Task: estimate the PBE0-D3(BJ)//ωB97X-D3(BJ) result for gaseous Ga(C5Me5)Me (name: methyl(pentamethylcyclopentadienyl)gallium) (remark: not checked against measurements).
Answer: VIE 5.85 eV, AIE 4.82 eV, vertical first electron affinity 0.50 eV, adiabatic EA with rearrangement of the anion 1.37 eV and vertical detachment energy of the isomerized anion 2.07 eV

Task: estimate the CCSD(T)//ωB97X-D3(BJ) result for gaseous LuF3 (name: lutetium trifluoride) (remark: not checked against measurements).
Answer: VIE 14.06 eV, AIE 12.79 eV, vertical first electron affinity 0.88 eV, EA_adiab 1.23 eV and vertical electron detachment energy of the anion 1.40 eV

Task: estimate the ωB97M-V//ωB97X-D3(BJ) result for gaseous TaOCl3 (name: trichlorooxotantalum) (remark: not checked against measurements).
Answer: VIE 11.97 eV, AIE 11.36 eV, vertical first electron affinity 1.30 eV, EA_adiab 1.69 eV and vertical electron detachment energy of the anion 2.29 eV

Task: estimate the CCSD(T)//ωB97X-D3(BJ) result for gaseous SnCp(OH) (name: (cyclopentadienyl)(hydroxo)tin) (remark: not checked against measurements).
Answer: VIE 8.61 eV, AIE 8.12 eV, vertical first electron affinity 0.06 eV, adiabatic EA with rearrangement of the anion 0.51 eV and vertical detachment energy of the isomerized anion 1.27 eV

Task: estimate the r2SCAN-D4//ωB97X-D3(BJ) result for gaseous MoCp(NH2)2 (name: diamido(cyclopentadienyl)molybdenum) (remark: not checked against measurements; a ground state's spin is unsure).
Answer: VIE 6.10 eV, AIE 5.81 eV, vertical first electron affinity 0.14 eV, EA_adiab 0.32 eV and vertical electron detachment energy of the anion 0.34 eV

Q: What does ωB97M-V//ωB97X-D3(BJ) give for gaseous SiMe3(OH) (name: hydroxytrimethylsilane) (remark: not checked against measurements)?
A: The VIE is 10.23 eV and the AIE is 9.35 eV.

Q: What does CCSD(T)//ωB97X-D3(BJ) give for gaseous ReO2H (name: hydridodioxorhenium) (remark: not checked against measurements; a ground state's spin is unsure; spin-contaminated)?
A: The VIE is 10.26 eV.

Q: What does B2GP-PLYP-D3(BJ)//ωB97X-D3(BJ) give for gaseous BF2(OH) (name: difluoro(hydroxy)borane) (remark: not checked against measurements)?
A: The VIE is 13.96 eV and the AIE is 12.92 eV.

Q: What does CCSD(T)//ωB97X-D3(BJ) give for gaseous InCl(NH2)2 (name: diamidochloroindium) (remark: not checked against measurements)?
A: The VIE is 9.63 eV, the AIE is 8.97 eV, the vertical first electron affinity is 0.23 eV, the EA_adiab is 1.10 eV and the vertical electron detachment energy of the anion is 2.20 eV.

Q: What does CCSD(T)//ωB97X-D3(BJ) give for gaseous POBr2 (name: dibromooxophosphorus) (remark: not checked against measurements)?
A: The VIE is 9.55 eV, the AIE is 8.59 eV, the vertical first electron affinity is 2.87 eV, the EA_adiab is 3.80 eV and the vertical electron detachment energy of the anion is 4.34 eV.

Task: estimate the B2GP-PLYP-D3(BJ)//ωB97X-D3(BJ) result for gaseous La(SH)2 (name: bis(sulfanyl)lanthanum) (remark: not checked against measurements).
Answer: VIE 5.78 eV, AIE 5.61 eV and vertical first electron affinity 1.12 eV

Task: estimate the PBE0-D3(BJ)//ωB97X-D3(BJ) result for gaseous Ir(hfac)(CO) (name: carbonyl(hexafluoroacetylacetonato)iridium) (remark: not checked against measurements).
Answer: VIE 8.44 eV, AIE 8.31 eV, vertical first electron affinity 2.13 eV, EA_adiab 2.45 eV and vertical electron detachment energy of the anion 3.01 eV

Q: What does r2SCAN-D4//ωB97X-D3(BJ) give for gaseous WH2F3 (name: trifluorodihydridotungsten) (remark: not checked against measurements)?
A: The VIE is 8.73 eV, the AIE is 8.40 eV and the vertical first electron affinity is 0.81 eV.

Q: What does ωB97M-V//ωB97X-D3(BJ) give for gaseous YCl2(NEtMe) (name: dichloro(ethylmethylamido)yttrium) (remark: not checked against measurements)?
A: The VIE is 8.44 eV, the adiabatic ionization energy (AIE) including structural rearrangement of the cation is 7.70 eV, the vertical first electron affinity is 0.77 eV, the EA_adiab is 0.93 eV and the vertical electron detachment energy of the anion is 1.11 eV.

Q: What does CCSD(T)//ωB97X-D3(BJ) give for gaseous SiH2(OH2) (name: aquadihydridosilicon) (remark: not checked against measurements)?
A: The VIE is 8.13 eV, the AIE is 7.36 eV, the adiabatic electron affinity (anion is a weakly bound complex of fragments) is 0.97 eV and the vertical detachment energy (VDE) of the anion as a loosely bound fragment complex is 1.50 eV.

Task: estimate the r2SCAN-D4//ωB97X-D3(BJ) result for gaseous RuMeCl (name: chloro(methyl)ruthenium) (remark: not checked against measurements; a ground state's spin is unsure).
Answer: VIE 8.92 eV, AIE 7.99 eV, vertical first electron affinity 1.86 eV and EA_adiab 1.93 eV

Task: estimate the B2GP-PLYP-D3(BJ)//ωB97X-D3(BJ) result for gaseous Zr(OH) (name: hydroxozirconium) (remark: not checked against measurements; spin-contaminated).
Answer: VIE 6.14 eV, AIE 6.13 eV, vertical first electron affinity 0.22 eV, EA_adiab 0.37 eV and vertical electron detachment energy of the anion 0.55 eV

Q: What does PBE0-D3(BJ)//ωB97X-D3(BJ) give for gaseous SnEt4 (name: tetraethyltin) (remark: not checked against measurements)?
A: The VIE is 8.50 eV and the AIE is 7.77 eV.

Q: What does ωB97M-V//ωB97X-D3(BJ) give for gaseous NbCl3 (name: niobium trichloride) (remark: not checked against measurements)?
A: The VIE is 8.34 eV, the AIE is 8.10 eV, the vertical first electron affinity is 1.81 eV, the EA_adiab is 2.17 eV and the vertical electron detachment energy of the anion is 2.44 eV.

Q: What does r2SCAN-D4//ωB97X-D3(BJ) give for gaseous F2 (name: fluorine) (remark: this method's mean absolute error is over its lab check's limit)?
A: The VIE is 15.44 eV.

Q: What does r2SCAN-D4//ωB97X-D3(BJ) give for gaseous GeMe(OH) (name: hydroxo(methyl)germanium) (remark: not checked against measurements)?
A: The VIE is 8.60 eV, the AIE is 8.30 eV, the vertical first electron affinity is 0.26 eV, the EA_adiab is 0.42 eV and the vertical electron detachment energy of the anion is 0.49 eV.

Task: estimate the PBE0-D3(BJ)//ωB97X-D3(BJ) result for gaseous C2H5Cl (name: chloroethane).
Answer: VIE 10.87 eV and AIE 10.68 eV

Q: What does PBE0-D3(BJ)//ωB97X-D3(BJ) give for gaseous AlMe(OSiH3) (name: methyl(siloxo)aluminium) (remark: not checked against measurements)?
A: The VIE is 7.54 eV, the AIE is 6.63 eV, the vertical first electron affinity is 0.85 eV, the EA_adiab is 1.15 eV and the vertical electron detachment energy of the anion is 1.52 eV.

Task: estimate the r2SCAN-D4//ωB97X-D3(BJ) result for gaseous ZnMe(nPr) (name: methyl(propyl)zinc) (remark: this method's mean absolute error is over its lab check's limit).
Answer: VIE 8.60 eV